Computed values

formula & symmetry & case & theory & result \\
\hline
CeCoSb2 & P4/nmm & +0.8% biaxial strain in the (110) plane & GGA-PBEsol & out-of-plane strain ε⊥ for the (110) orientation -0.395 % \\
Ru3Ni & Pmm2 & +1.5% biaxial strain in the (001) plane & CHGNet 0.3.0 (machine-learned potential) & elastic strain energy 4.653 meV per atom; avg. in-plane stress (+ = tension) 3.697 GPa \\